Q: What does LAK on r²SCAN geometries give for an O atom (bonded to 1 In, 1 Ga and 1 Zn at 1.82 to 2.11 Å) in low-density a-InGaZnO4 model with ρ = 5.24 g·cm⁻³ (pristine, quenched model 8) (remark: such values missed their lab check; a learned potential made the glass)?
A: The ¹⁷O QCC (C_Q) is 4.11 MHz.